PbTi3O7 (P21/m) | r2SCAN meta-GGA | volume 12.2 Å³ per atom
Cr3Ta9S16 (chromium tantalum sulfide) (P-3m1, no. 164) | r2SCAN meta-GGA | volume 17.4 Å³ per atom
K-Ba-Au compound K2BaAu4 (Immm, no. 71) | r2SCAN meta-GGA | volume 30.6 Å³ per atom
CdAl16Sn7O32 (cadmium aluminum tin oxide) (Pm, no. 6) | r2SCANh | volume 13.9 Å³ per atom
KBi2 (C2/m) | r2SCAN+rVV10 | volume 38.2 Å³ per atom
CoNi12Ga2Sb (P4/mmm) | r2SCAN meta-GGA | volume 11.3 Å³ per atom
Cd5OHS4Cl (P21/m, no. 11) | HSE06+D3 | volume 21.7 Å³ per atom
CdZn2BeTe4 (cadmium zinc beryllium telluride) (Pmn21, no. 31) | r2SCAN+rVV10 | volume 28.0 Å³ per atom
Ca-Mg-Sn compound Ca4MgSn3 (I4/mcm, no. 140) | r2SCAN meta-GGA | volume 28.6 Å³ per atom
HgPtO2 (mercury platinum oxide) (P63/mmc, no. 194) | r2SCAN+rVV10 | volume 15.8 Å³ per atom
Pt-Hg-Ga compound Pt2HgGa (P4/mmm, no. 123) | r2SCAN meta-GGA | volume 16.2 Å³ per atom
Sc16Sr7TeSe32 (P-1, no. 2) | HSEsol | volume 26.4 Å³ per atom